DFT (LDA) run on NaLaHfSnO6 [R3] (remark: doubtful: it includes the strain energy of another functional's geometry) finished: enthalpy of formation = -3.01 eV per atom
hybrid DFT (HSE06) run on PbHOBr [P63mc] finished: enthalpy of formation = -1.07 eV per atom
r2SCAN+rVV10 run on Mg2Hg5Te7 [R3m] (remark: doubtful: it includes the strain energy of another functional's geometry) finished: enthalpy of formation = -0.40 eV per atom
vdW-DF-cx run on SrPt3Ag2 [P6/mmm] finished: enthalpy of formation = -0.40 eV per atom
PET-OMat-S (machine-learned potential) run on Sc2RuMg2 [I4/mmm] finished: enthalpy of formation = -0.32 eV per atom
MACE-MPA-0 (machine-learned potential) run on SrPbZnO2ICl [Cm] finished: enthalpy of formation = -1.76 eV per atom
r2SCAN+D3(BJ) run on MgZn4Se2STe2 [Cm] (remark: doubtful: it includes the strain energy of another functional's geometry) finished: enthalpy of formation = -0.84 eV per atom
PET-OMAD-S (machine-learned potential) run on MgScZnSn [F-43m] finished: enthalpy of formation = -0.29 eV per atom
PET-OMAD-S (machine-learned potential) run on Sc2GaAl2N5 [R3m] finished: enthalpy of formation = -1.37 eV per atom
PET-OMat-S (machine-learned potential) run on LiSr2LaSe4 [P2/m] finished: enthalpy of formation = -1.87 eV per atom
hybrid DFT (HSE06) run on In4LiI5 [R-3m] finished: enthalpy of formation = -0.72 eV per atom
SevenNet-0 (machine-learned potential) run on TiPtAl5 [P4/mmm] finished: enthalpy of formation = -0.61 eV per atom